Computed values

Compound & Case & Functional & Remark & PKa at 25 °C \\
\hline
the aqueous equilibrium [Zr(HPO4)(OH)2(H2O)3] ⇌ [Zr(HPO4)(OH)3(H2O)2]⁻ + H⁺ & ligand, in any protonation state: phosphate & LC-ωPBE-D3(BJ)/SMD//B3LYP-D4 with no outer waters and a literature proton hydration energy & the same calculation in ωB97M-V/SMD missed its lab check; the method's mean absolute error on like measurements is 4.1 log units & 4.3 \\